Calculated properties

## CrPd₅As in P4/mmm
r2SCAN results
worst-axis resistivity scaling figure of merit ρ0 × λ: 16.7 ×10⁻¹⁶ Ω m²

## Y₅Ir₂Te₂ in Cmce
r2SCAN+rVV10 results
worst-axis resistivity scaling figure of merit ρ0 × λ: 108 ×10⁻¹⁶ Ω m²
transport spin polarization Pt: 5 %

## Ca₂Au₉Zn₃ in C222
r2SCAN results
worst-axis resistivity scaling figure of merit ρ0 × λ: 17.8 ×10⁻¹⁶ Ω m²

## Sc₄Sb₂AsSe in P2/m
r2SCAN results
worst-axis resistivity scaling figure of merit ρ0 × λ: 25.9 ×10⁻¹⁶ Ω m²